a silicon vacancy (V_Si) in the vicinity of the Si(110)-SiO$_2$ interface (4.7 Å deep on the Si side of interface 1, 4 Si bonds at the site) was studied in HSE (remark: one site in one model; one charge is only metastable; a nearby site is lower; a lower state of another sort isn't counted; this method missed its lab check), where its vertical level above valence band of Si (charge +1 to 0) equals 0.27 eV, its relaxation energy after the vertical transition (charge +1 to 0) equals 0.44 eV and its mass-weighted displacement ΔQ between the charge states (+1/0) equals 9.8 amu^½ Å.